According to r²SCAN+rVV10, RbSiAsS4 in P2_1/m has an electron density-of-states effective mass of 1.2 m0, a N_C (300 K) of 3.3e+19 cm⁻³, a gap to the next-higher conduction band of 0.29 eV, an effective mass of a hole (m*_h) of 2.5 m0, a density of states effective mass of holes of 4.0 m0 and an effective density of states in the valence band at 300 K of 2e+20 cm⁻³. At the r²SCAN+U level, LiCr2TiO6 in P1 shows an electron density-of-states effective mass of 6.8 m0, a N_C (300 K) of 4.5e+20 cm⁻³, an energy separation to the next conduction band of the same spin of 1.80 eV, a separation between the spin-up and spin-down conduction band minima of 1.69 eV, an effective mass of a hole (m*_h) of 3.2 m0 and a density of states effective mass of holes of 2.5 m0. At the r²SCAN+rVV10 level, ordered Cs0.375Rb0.125K0.5Cl in R-3m shows an electron density-of-states effective mass of 0.44 m0, a N_C (300 K) of 7.2e+18 cm⁻³, a gap to the next-higher conduction band of 0.44 eV, an effective mass of a hole (m*_h) of 6.5 m0, a density of states effective mass of holes of 7.2 m0 and an effective density of states in the valence band at 300 K of 4.8e+20 cm⁻³. At the r²SCAN+rVV10 level, Ba3BiSb in P2_1/c shows an electron density-of-states effective mass of 0.25 m0, a N_C (300 K) of 3.1e+18 cm⁻³, a gap to the next-higher conduction band of 0.20 eV, an effective mass of a hole (m*_h) of 2.0 m0, a density of states effective mass of holes of 3.6 m0 and an effective density of states in the valence band at 300 K of 1.7e+20 cm⁻³.